bare m-ZrO$_2$(-111) surface, surface Zr atom (bonded to H and 6 O; 1.3 Å below the adsorbate-free surface's top heavy atom) beside reacted SiHMe3 (split into C3H9Si (on O) and H (on Zr)), coverage 0.75 per nm² by r²SCAN ΔSCF on r²SCAN+rVV10 geometries (remark: its lab check passed, but had no case like this; its calibration, in a metal, may not carry over; other products may be lower; less sure for a transition metal in a compound) => Zr 3d5/2 XPS binding energy referred to the vacuum level of the surface before adsorption and calibrated to a single measured peak 186.42 eV
α-cristobalite SiO$_2$(101) surface with 4.9 single silanol groups per nm², Zr atom (in C8H26N4Zr; bonded to 4 N, and to 2 O of the surface) of reacted Zr(NMe2)4 (turned into C8H26N4Zr (with H2 from the slab, on O)), coverage 0.61 per nm² by PBEsol ΔSCF on r²SCAN+rVV10 geometries (remark: its lab check passed, but had no case like this; its calibration, in a metal, may not carry over; other products may be lower; less sure for a transition metal in a compound) => Zr 3d5/2 XPS binding energy referred to the vacuum level of the surface before adsorption and calibrated to a single measured peak 186.57 eV